Calculated properties

## MnS$_{4}$Ta [P$\bar{6}$m2], under 0.5 GPa pressure
rev-vdW-DF2 results
net magnetic moment: 0.18 μB/atom

## BaO$_{6}$SrTi$_{2}$ [Pm]
HSEsol results
calculated band gap: 3.54 eV
experiment: Ba0.5Sr0.5TiO3 (alloy, Pm-3m): optical gap 3.2 eV (film, spin-coated at 8000 rpm on Si, annealed at 850 C, Tauc plot from reflectance)

## TaWGe2Si2 [Amm2]
LDA results
remark: doubtful: it includes the strain energy of another functional's geometry
formation energy: -0.28 eV/atom

## AlAs$_{6}$Ga$_{5}$ [P3m1], biaxially strained by -2.4% in the (0001) plane
PBEsol results
calculated band gap: 0.71 eV